DFT results

With DFT (PBE), we obtain for WTeO₆ [No. 123] a calculated Eg of 0.47 eV.